Ti2NbN3 (10-10) surface (#164), 5.2 Å thin film by DFT (PBEsol) => average nearest-neighbor distance 1.958 angstrom, separation of the film's two opposite outermost atomic planes 4.310 angstrom, minimum atomic pair distance r_min 1.917 angstrom
W3Mn (R-3m), (0001) surface, 3.6 Å film by DFT-LDA => average nearest-neighbor distance 2.335 angstrom, separation of the film's two opposite outermost atomic planes 2.116 angstrom, minimum atomic pair distance r_min 2.116 angstrom
Heusler VMn2Al (110) surface (#225), 10.1 Å thin film by DFT (PBEsol) (remark: doubtful) => average nearest-neighbor distance 2.440 angstrom, separation of the film's two opposite outermost atomic planes 8.441 angstrom, minimum atomic pair distance r_min 2.370 angstrom
AlCu (10-10) surface (#166), 4.8 Å thin film by DFT (PBEsol) => average nearest-neighbor distance 2.468 angstrom, separation of the film's two opposite outermost atomic planes 3.984 angstrom, minimum atomic pair distance r_min 2.457 angstrom